Simulation summary

SnHgAgCuSe4 in I-4 was studied in WC (remark: doubtful: it includes the strain energy of another functional's geometry), where its formation energy referenced to the I-42m phases of Cu2HgSnSe4 and Ag2HgSnSe4 equals -3.083 meV per atom.